{"formula": "MgGa₁₂", "sg": "Im-3, no. 204", "xc": "DFT-r2SCAN", "electric field gradient Vzz at Mg [×10²¹ V/m²]": 0.00, "electric field gradient Vzz at Ga [×10²¹ V/m²]": 1.79, "Ga quadrupolar asymmetry parameter ηQ": 0.40, "Ga quadrupolar coupling constant CQ (absolute value) [MHz]": 7.39, "highest-frequency Ga NQR line [MHz]": 3.79}
{"formula": "double perovskite Sr₂LuIrO₆", "xc": "DFT-r2SCAN", "electric field gradient Vzz at Sr [×10²¹ V/m²]": -3.95, "Sr quadrupolar asymmetry parameter ηQ": 0.71, "Sr quadrupolar coupling constant CQ (absolute value) [MHz]": 29.1, "highest-frequency Sr NQR line [MHz]": 4.64, "electric field gradient Vzz at Lu [×10²¹ V/m²]": 1.70, "Lu quadrupolar asymmetry parameter ηQ": 0.61}